Computed values

HSE06 + SOC run on rhombohedral InS [R3m], conduction-band electrons finished: Seebeck coefficient (1e+18 cm⁻³ doping, 900 K) = -432 μV K⁻¹, Seebeck coefficient (1e+19 cm⁻³ doping, 900 K) = -242 μV K⁻¹, Seebeck coefficient (1e+20 cm⁻³ doping, 900 K) = -116 μV K⁻¹
DFT (r2SCAN) run on cubic In7GeIrO8 [F-43m] finished: max. polar LO freq. = 667 cm-1